compound & symmetry & system & theory & remark & result \\
\hline
CCHCCHO* → CCHCCO* + H* on Ru(10$\bar{1}$5) & - & - & optB88-vdW//rev-vdW-DF2 & not checked against measurements & energy change of the surface reaction, each species adsorbed on its own 0.17 eV \\
HfZrO4 & Pc & interstitial H, net spin 0 μB at charge +1 and 1 μB at charge 0 & HISS + one-dimensional multiphonon theory with HSE06 coupling & one charge is never the lowest (negative U); from an extrapolated curve; near or past the s-wave limit, so it only shows fast capture; such values missed their lab check badly, and real capture can be far faster & direct NMP electron capture cross section, 300 K, charge state +1 2.9e-14 cm² \\
low-density amorphous InGaZnO$_{4}$ (mass density 5.24 g/cm³) containing an H_i defect & - & 168-atom sample no. 4 & HISS & a learned potential made the glass; the activation energy is too high, to judge by measurements; the highest saddle's energy is only estimated & activation energy for long-range migration out of the deepest trap site, charge +1 1.49 eV \\
Σ9 (771)/($\bar{5}$$\bar{5}$7) asymmetrical [1$\bar{1}$0] tilt grain boundary in fcc copper & - & - & LAK + Landauer transport & the same calculation in r2SCAN missed its lab check; a lower structure may exist; may depend on the cell's size & areal resistance 0.217 fΩ m²; mean electron reflection probability for incidence from the (771) grain 21.7 %; mean electron reflection probability for incidence from the ($\bar{5}$$\bar{5}$7) grain 18.0 %; ballistic Landauer conductance per unit area 0.9147 ×10¹⁵ S/m² \\
cubic ZrN & - & missing zirconium atom & PBEsol & not checked against measurements & relaxation volume -3.0 Å3; slope of the defect formation energy versus biaxial strain in the (001) plane (tensile positive) 82 meV/%; dE_f/dε (uniaxial stress ∥ [100], tensile ε > 0) 34 meV/% \\
SiH$_{3}$SiH$_{2}$SiH$_{2}$* → SiH$_{2}$SiH$_{2}$* + SiH$_{3}$* over Ni-terminated δ-Ni$_{2}$Si (100) (b < a < c) & - & - & harmonic transition-state theory on optB88-vdW//rev-vdW-DF2 & the same calculation in rev-vdW-DF2 missed its lab check on barriers; an earlier saddle may be higher & log10 of the reverse reaction rate per site in s⁻¹ at unit coverages and 300 °C 6.2 \\
amorphous indium-zinc oxide (1:1 In:Zn) & - & metal atom (of those within 4 Å) whose 1s level changes most at interstitial H (charge +1) & HSE06 on r2SCAN geometries & such values missed their lab check, which had only other elements; a learned potential made the glass; most sites include a lasting rearrangement of the glass & absolute value of C_Q(¹¹⁵In), averaged over 8 In-occupied sites 181 MHz; lowest absolute value of C_Q(¹¹⁵In) across 8 sites occupied by indium 57 MHz; unsigned quadrupolar coupling C_Q of the ¹¹⁵In nucleus, greatest value among 8 sites where the species is In 341 MHz; 1σ spread in the magnitude of C_Q(¹¹⁵In) across 8 In sites 94 MHz; mean absolute ¹¹⁵In NQCC (C_Q) for the 4 sites with 5 O in the first coordination shell 252 MHz; mean absolute ¹¹⁵In NQCC (C_Q) for the 4 sites with 6 O in the first coordination shell 110 MHz \\
an isolated pair of neutral H and Rb atoms & - & lowest electronic state found, the interaction energy over the bare nuclei's repulsion & scalar-relativistic r2SCAN & not checked against measurements & screening function Φ(R = 0.25 Å) 0.228; screening function Φ(R = 0.3 Å) 0.185; screening function Φ(R = 0.35 Å) 0.155; screening function Φ(R = 0.4 Å) 0.132; screening function Φ(R = 0.45 Å) 0.113; screening function Φ(R = 0.5 Å) 0.0972 \\
C2H4 adsorbed on Mo/Si-terminated tetragonal MoSi2(110) & - & - & rev-vdW-DF2 & this method missed its lab check & E$_{ad}$ (negative = bound) -1.25 eV; reaction energy of formation from gaseous CH$_{4}$ and gaseous H$_{2}$ 1.10 eV \\
polar Pca2₁ phase of HfO$_{2}$ with 6.25 cat.% La and 6.25 cat.% Ta & - & (001) film at +2% biaxial strain, one quasi-random Hf28La2Ta2O64 cell, single domain, axis 1 the long one and 3 along the polarization as counted from fluorite & PBEsol & not checked against measurements & piezoelectric stress coefficient e$_{33}$ -2.24 C/m²; piezoelectric stress coefficient e$_{31}$ -3.51 C/m²; piezoelectric stress coefficient e$_{32}$ -2.01 C/m²; piezoelectric stress coefficient e$_{15}$ -0.65 C/m²; piezoelectric stress coefficient e$_{24}$ 0.40 C/m² \\
amorphous gallium-zinc oxide (1:5 Ga:Zn) & - & H atom (neighbours Zn at 1.60 Å (which has 3 O), Zn at 1.86 Å (4 O); nearest O at 2.54 and 2.59 Å) at an O vacancy holding one H (charge 0; as H on metal; the missing O was bonded to 4 Zn; nearest metals Zn at 1.9 Å, Zn at 1.9 Å, Zn at 1.9 Å, Zn at 2.7 Å and Zn at 2.9 Å) & HSE06 on r2SCAN geometries & a learned potential made the glass; it may ionize in a larger cell; this form is never the stable one in HSE06 & integrated s spin density within the atom's PAW sphere 0.020 electrons \\
gas-phase unimolecular decomposition of the RuOF₂ cation to RuF₂ + O⁺ & - & - & ωB97M-V//ωB97X-D3(BJ) & not checked against measurements; a ground state's spin is unsure & energy of dissociation at 0 K 6.91 eV \\